Calculations on a shorted capacitor of polar (Pca21) Hf0.5Zr0.5O2 (001) between O-ended RuO2(100) electrodes (8 cation planes thick, ordered alloy, rutile RuO2 strained to fit the film, abrupt single-domain model, polarization counted from cubic fluorite, with 1/2 N added for each outermost cation at its top interface, polarized toward the top interface) with r2SCAN+rVV10 (remark: not checked against measurements; an energy is sensitive to spin; the reference film became distorted at an interface; includes any change in the interface's reconstruction) yield an energy change from the stoichiometric interface (relative to N2 at 0 K, uncorrected) of 1.29 eV per N added. With PBEsol with a finer k-mesh on r2SCAN+rVV10 geometries, we obtain for an MFM capacitor at V = 0 (film: Pca21 Hf0.5Zr0.5O2 (001), both electrodes: IrO2 (100) with O termination) (8 cation planes thick, ordered alloy, rutile IrO2 strained to fit the film, abrupt single-domain model, polarization counted from cubic fluorite, with 1/2 N added for each outermost cation at its top interface, polarized toward the top interface) (remark: not checked against measurements; the reference film became distorted at an interface; includes any change in the interface's reconstruction) an energy change from the stoichiometric interface (relative to N2 at 0 K, uncorrected) of 1.51 eV per N added. With r2SCAN+rVV10, we obtain for a polar Pca2_1 ZrO2(001) slab between the (110) faces of two molybdenum electrodes shorted together (8 cation planes thick, bcc Mo strained to fit the film, abrupt single-domain model, polarization counted from cubic fluorite, with 1/2 N added for each outermost cation at its top interface, polarized toward the top interface) (remark: not checked against measurements; includes any change in the interface's reconstruction) an energy change from the stoichiometric interface (relative to N2 at 0 K, uncorrected) of -1.98 eV per N added. With RPBE on r2SCAN+rVV10 geometries, we obtain for a polar Pca2_1 HfO2(001) slab between the (110) faces of two tungsten electrodes shorted together (8 cation planes thick, bcc W strained to fit the film, abrupt single-domain model, polarization counted from cubic fluorite, with 1/2 N added for each outermost cation at its top interface, polarized away from the top interface) (remark: not checked against measurements; includes any change in the interface's reconstruction) an energy change from the stoichiometric interface (relative to N2 at 0 K, uncorrected) of -1.51 eV per N added.